DFT results

crystal & case & theory & remark & emission width at 0 K (electron capture at charge +2) [eV] \\
\hline
GaN & interstitial silver (Ag$_{i}$), total magnetic moment 1 μB for q = +2 and 0 μB for q = +1 & HISS & such values missed their lab check & 0.39 \\